1. bare Mo(110) versus amorphous Si3N4 with 4.3 NH2 and 4.3 NH per nm², initial uptake of MoCl5 after the inhibitor trimethylamine (100 Pa; a full layer wherever it stays), precursor at 10 Pa: transition-state theory on rev-vdW-DF2//r2SCAN+rVV10 (no better than guessing on published processes) (remark: this method missed its lab check on sticking probabilities; first steps on ideal surfaces, not a film's selectivity; one patch of a glass that a learned potential made; the slab has a lower form; this approach missed its lab check on selectivity; uptake on Mo(110) may be too high; uptake on Si3N4 may be too high) log10 of the ratio of the uptake rate on Mo(110) to that on Si₃N₄ at 250 °C 0.0, log10 of the ratio of the uptake rate on Mo(110) to that on Si₃N₄ at 400 °C 0.5